Calculated properties

According to r2SCAN+rVV10, KScPuBr6 [P-31c] has a saturation magnetisation μ_0M_s of 0.22 T.
At the r2SCAN+U level, sodium lead plutonium chloride (Na2PbPuCl8) [#10] shows a saturation magnetisation μ_0M_s of 0.13 T.
At the DFT-r2SCAN level, Ti2CoGa2 [I41/amd] shows a saturation magnetisation μ_0M_s of 0.097 T and a spin polarization at the Fermi level of 23 %.
According to r2SCAN+U, barium cobalt fluoride (Ba4Co6F19) [#5] has a saturation magnetisation μ_0M_s of 0.028 T.
According to r2SCAN+rVV10, thallium manganese vanadium selenide (Tl2MnV2Se6) [#12] has a saturation magnetisation μ_0M_s of 0.31 T and a spin polarization at the Fermi level of 95 %.
According to r2SCAN+U, BaCrF6 [C2/m] has a saturation magnetisation μ_0M_s of 0.21 T.
According to r2SCAN+U, cesium lead plutonium iodide (CsPbPuI6) [#149] has a saturation magnetisation μ_0M_s of 0.12 T.
According to r2SCAN+rVV10, cesium rubidium protactinium bromide (CsRbPaBr6) [#163] has a saturation magnetisation μ_0M_s of 0.031 T.